Computed values

Formula  Symmetry  Case  Functional  Workfunction [eV]  experiment
MnP-type PdGe  Pnma  (001) surface, 9.5 Å film  DFT (LDA)  4.85  -
B20 PtAl  P213  (001) surface, 4.9 Å film  DFT-PBE  4.71  -
Pt2GeSi  Pmn21  (100) surface, 7.3 Å film  optB88-vdW  5.01  -
MnP-type nickel monosilicide  Pnma  (001) facet, d_slab = 11.0 Å  revPBE  4.17  NiSi (Pnma): work function 4.82 eV